DFT results

Within DFT-r2SCAN, Tl2HSBr [#11] (+2% uniaxial deformation along [100]) is found to have a calculated band gap of 2.14 eV.